{"formula": "CaAuAs", "sg": "P63mc", "case": "(11-20) surface, 8.8 Å film", "xc": "HISS", "VBM depth below vacuum [eV]": 4.6}
{"formula": "intermetallic Pd2PtSn2", "sg": "Cmc2_1, No. 36", "case": "(1 0 0) surface plane, 4.3 Å film", "xc": "DFT-r2SCAN", "surface energy γ [J m⁻²]": 1.1}
{"formula": "Cs5HF4", "sg": "I4/m, No. 87", "case": "neutral hydrogen self-interstitial (H_i), 30-atom cell, from the pure elements", "xc": "DFT-HSE06", "remark": "doubtful: it includes the strain energy of another functional's geometry", "defect formation enthalpy ΔH_f [eV]": 1.5}
{"formula": "Ag2SiSe3", "sg": "Cmc2_1, No. 36", "case": "(1 0 0) surface plane, 12.0 Å film", "xc": "revTPSS", "remark": "doubtful: it includes the strain energy of another functional's geometry", "surface energy γ [J m⁻²]": 0.0}